Simulation summary

r2SCAN+rVV10 run on AgInSn2Br6 (R3) finished: ΔEf = -0.7 eV/atom
r2SCAN+rVV10 run on Ca₂S (R-3m, No. 166) finished: ΔEf = -1.6 eV/atom
r2SCAN+rVV10 run on Sn5Se5S (C2/m) finished: ΔEf = -0.4 eV/atom
DFT (r2SCAN) run on ThCr2Si2-type TlCo₂S₂ finished: ΔEf = -0.4 eV/atom
DFT (r2SCAN) run on Zr₆Fe₁₆Si₇ (I4/mmm, No. 139) finished: ΔEf = -0.4 eV/atom
DFT (r2SCAN) run on Pb₅HfTi₄O₁₅ (Cm, No. 8) finished: ΔEf = -2.6 eV/atom
DFT (r2SCAN) run on TaW2Mo8 (C2/m) finished: ΔEf = -0.1 eV/atom
DFT (r2SCAN) run on Ca₂Mg (P4/mmm, No. 123) finished: ΔEf = -0.1 eV/atom
DFT (r2SCAN) run on SrB2S3O13 (Pnma) finished: ΔEf = -2.0 eV/atom
DFT (r2SCAN) run on ZrNb₂B₆ (P6/mmm, No. 191) finished: ΔEf = -0.9 eV/atom
DFT (r2SCAN) run on V₅Mo (Cmmm, No. 65) finished: ΔEf = -0.1 eV/atom
DFT (r2SCAN) run on HgBeO₂ (I-42d, No. 122) finished: ΔEf = -1.5 eV/atom